Simulation summary

Ag2ZnSnTe4 (#82) was studied in AMSET without the carriers' screening of phonons (r2SCAN's bands fitted to HSE06's, with spin-orbit coupling), where its Seebeck coefficient calculated with AMSET at 900 K and a hole concentration of 10¹⁹ cm⁻³ equals 402 μV K⁻¹ and its intrinsic hole–polar-phonon scattering rate at 900 K equals 62.5 per ps.